Calculated properties

Calculations on InB3P2Sb2 in P-4m2 with PET-MAD-S 1.6 (machine-learned potential) yield a volume of 18 Å3/atom.